DFT results

Q: What does rev-vdW-DF2 give for PtTi₄S₁₀ in C2/m ((001)-plane biaxial strain: +2%)?
A: The volume is 19.3 Å³/atom.

Q: What does r2SCAN meta-GGA give for WMg₃O₆ in R3?
A: The volume is 10.5 Å³/atom.